First-principles data

Q: What does HSE06 ΔSCF on r²SCAN+rVV10 geometries give for a Ta atom (in Cl4Ta; bonded to 4 Cl, and to O of the surface) of the adsorbed product of the step O-H* + TaCl5 → O-TaCl4* + HCl on amorphous Ta2O5 with 4.7 OH per nm² (coverage 0.79 per nm²) (remark: not checked against measurements; one small patch, and a learned potential made the glass; the surface is metastable, as it has a lower form; the product may have lower forms; less sure for a transition metal in a compound)?
A: The Ta 4f7/2 XPS peak shift in binding energy, referenced to Ta with 5 bonded Cl neighbours in TaCl5 vapour is -2.42 eV.

Task: estimate the RPBE ΔSCF on r²SCAN+rVV10 geometries result for a surface Ta atom (bonded to 3 N, and to O and C of the adsorbate; level with the adsorbate-free surface's top heavy atom; Ta-N 2.22 to 2.27 Å, Ta-adsorbate O 2.09 Å, Ta-adsorbate C 2.36 Å) beside reacted acetic acid (split into C2H3O (on Ta), O (on Ta) and H (on Ta)) on bare θ-TaN(0001), ending in Ta (coverage 1.12 per nm²) (remark: its lab check passed, but had no case like this; the surface is metastable, as it has a lower form; other products may be lower).
Answer: Ta 4f7/2 CLS relative to the substrate component -0.15 eV